Simulation summary

Calculations on the reaction Ru(EtCp)2 → C14H17Ru* + H* (by C-H scission; Ru(EtCp)2 = bis(ethylcyclopentadienyl)ruthenium) at a full inhibitor layer of HCOOH (bound by HCOOH → CHO2* + ½ H2; 7.6 per nm²), less one molecule per cell, on clean ruthenium (0001) surface (in-plane cell area 1.57 nm²) with optB88-vdW//r²SCAN+rVV10 (remark: not checked against measurements) yield a ΔE_rxn (separated reactants → adsorbed products) of 0.64 eV.

Calculations on the reaction C2H5* → H* + C2H4(g) (β-hydride elimination; the group's β H atom goes to a surface Ga atom that is two bonds from its site) at two bonded surface atoms (Ga-C2H5 and N-H) on otherwise clean GaN(101̄0) surface (in-plane supercell area 1.32 nm²) with HSE06-D3(BJ)//r²SCAN+rVV10 (remark: not checked against measurements) yield a reaction energy with products at infinite separation of 2.39 eV, an energy change of reaction up to the adsorbed products of 1.45 eV and a product desorption energy of 0.95 eV.

Calculations on TaBr_ads → Ta_ads + Br_ads on Al₃Ta(110), Al-terminated with r²SCAN+rVV10//rev-vdW-DF2 (remark: this method puts whole depositions too far uphill) yield a ΔE_rxn (species adsorbed separately) of 0.97 eV.

Calculations on the reaction MoH2(EtCp)2* → MoH2(EtCp)* + (EtCp)* on Mo(110) with rev-vdW-DF2 (remark: this method puts whole depositions too far uphill) yield a ΔE_rxn (species adsorbed separately) of -0.38 eV.

Calculations on the etch step (*N)3SiF + HF(g) + H2O(g) → (*N)2SiF2 + *NH + H2O(g) (HF breaking the Si-N back bond, with H2O as the proton's relay) on amorphous Si3N4 with 4.3 NH2 and 4.3 NH per nm² (at a site where one Si atom starts bonded to F at 1.59, N at 1.73, N at 1.76, N at 1.78 Å, 1.16 nm² cell) with ωB97M-V//r²SCAN+rVV10 (remark: not checked against measurements; its edge-sharing tetrahedra may be unusually reactive; one patch of a glass that a learned potential made; one site of one small amorphous model; the surface is metastable, as it has a lower form) yield a ΔE_rxn (separated reactants → separated products) of -0.45 eV.

Calculations on the reaction NH₃* + O* → NH₂* + OH* on the W(110) surface with optB88-vdW//rev-vdW-DF2 (remark: not checked against measurements) yield a ΔE_rxn (species adsorbed separately) of 0.43 eV.

Calculations on the reaction Rh(CH₂CHCH₂)(CO)₂* + O* → Rh(CO)₂* + CH₂CH(CH₂)O* on the Rh(211) surface with optB88-vdW//rev-vdW-DF2 (remark: this method puts whole depositions too far uphill) yield a ΔE_rxn (species adsorbed separately) of 1.01 eV.

Calculations on the reaction [C5H9O2]* + Ru(EtCp)2 → EtCp* + [C5H9O2]Ru(EtCp) (Ru(EtCp)2 = bis(ethylcyclopentadienyl)ruthenium) at a full inhibitor layer of pivalic acid (bound by tBuCOOH + OH* → C5H9O2* + H2O; 0.7 per nm²) on methyl-terminated amorphous SiO₂ with residual OH (2.8 Si-CH₃ and 1.4 OH per nm²), a model of SiOCH (in-plane cell area 1.45 nm²) with ωB97M-V//r²SCAN+rVV10 (remark: not checked against measurements; one patch of a glass that a learned potential made; the slab may have a lower form) yield a ΔE_rxn (separated reactants → separated products) of 2.96 eV.

With r²SCAN+rVV10//rev-vdW-DF2, we obtain for SiH₃F_ad → SiH₂F_ad + H_ad on δ-Ni₂Si (100) (Ni-terminated, axes b < a < c) (remark: not checked against measurements) a ΔE_rxn (species adsorbed separately) of -0.48 eV.

Calculations on NHCH₂CH₂N* → NCH₂CH₂N* + H* on Al/Ni-terminated NiAl(110) with r²SCAN+rVV10//rev-vdW-DF2 (remark: not checked against measurements) yield a ΔE_rxn (species adsorbed separately) of -0.11 eV.

With rev-vdW-DF2//r²SCAN+rVV10, we obtain for the reaction Cl* + AsH3 → AsH2* + HCl on dimerized Si(100)-(2×1) surface saturated with one Cl atom per dimer atom (in-plane cell area 1.18 nm²) (remark: not checked against measurements; the gaseous product is hardly bound there) a ΔE_rxn (separated reactants → adsorbed products) of 0.48 eV.

With HSE06-D3(BJ)//r²SCAN+rVV10, we obtain for the reaction 2 P (top layer) → P2(g) + a dimer vacancy (desorption of a group V dimer) at the two atoms of one dimer (bare P and bare P) on clean Si(001)-(2×1) under +3.0% biaxial strain (in-plane supercell area 2.51 nm²) (remark: not checked against measurements) a reaction energy with products at infinite separation of 5.28 eV.

Calculations on the reaction O-H* + HfCp2Me2 → O-Hf(C5H5)Me2* + CpH (HfCp2Me2 = bis(cyclopentadienyl)dimethylhafnium) at a full inhibitor layer of acetic acid (bound by AcOH + OH* → C2H3O2* + H2O; 6.7 per nm²), less one molecule per cell, on a-HfO₂ with an OH site density of 6.7 sites/nm² (in-plane cell area 1.19 nm²) with HSE06-D3(BJ)//r²SCAN+rVV10 (remark: not checked against measurements; a surface atom is drawn up, over an unknown barrier; one patch of a glass that a learned potential made) yield a ΔE_rxn (separated reactants → adsorbed products) of -0.50 eV and a ΔE_rxn (separated reactants → separated products) of -0.14 eV.

With r²SCAN+rVV10//rev-vdW-DF2, we obtain for the reaction Zr(MeCp)* → Zr* + (MeCp)* on Si-terminated ZrSi2(021) (axes c < a < b) (remark: this method puts whole depositions too far uphill) a ΔE_rxn (species adsorbed separately) of 1.90 eV.

With r²SCAN+rVV10//rev-vdW-DF2, we obtain for H atom transfer from adsorbed AlH₃F to the Al-terminated Al₃Ti(110) surface, leaving AlH₂F* (remark: this method puts whole depositions too far uphill) a ΔE_rxn (species adsorbed separately) of -0.10 eV.

Calculations on the etch step (*Si)2GeH2 + H(g) → (*Si)GeH3 + *Si• (H• breaking the Ge-Si back bond, from the Ge side; once the site has reacted with 1 H2) on Si0.5Ge0.5(100)-(2×1), with one H on each dimer atom (at a site where one Ge atom starts bonded to H at 1.53, H at 1.54, Si at 2.39, Si at 2.40 Å, 1.22 nm² cell) with r²SCAN+rVV10 (remark: not checked against measurements; one random arrangement of the alloy) yield an energy of reaction, separated reactants to product of -0.95 eV.

With rev-vdW-DF2, we obtain for SiH₄* → SiH₃* + H* on O-precovered, Si-terminated tetragonal MoSi₂(112) (7.3 O/nm²) (slab cell with a surface area of 1.24 nm²) (remark: not checked against measurements; the surface itself rearranges; the layer rearranges into a lower form than its reference; the layer has a lower arrangement that the search missed; may include a further rebuilding of the surface) a ΔE_rxn (species adsorbed separately) of -1.18 eV.

With r²SCAN+rVV10, we obtain for the reaction Ti-O + H2O → Ti-OH + H-O of one molecule with one Ti-O bond in amorphous SrTiO₃ network (one typical site, d(Ti–O) = 1.78 Å, ∠Ti–O–X = 99°, 108° and 133° to this bond, attacked Ti coordination 4 O, leaving O coordination 1 Ti + 3 Sr) (remark: this method missed its lab check on reaction energies; a learned potential made the glass; other bonds change too; the search is unsure in glasses with a metal; the attacked bond doesn't fully break) an overall reaction energy from the free gas molecule and guest-free glass to the product (negative if downhill) of -0.17 eV.

With rev-vdW-DF2//r²SCAN+rVV10, we obtain for the reaction OctSH → SH* + C8H17* (OctSH = 1-octanethiol) on bare Cu(111) (1.48 nm² cell) (remark: not checked against measurements) a ΔE_rxn (separated reactants → adsorbed products) of -1.10 eV.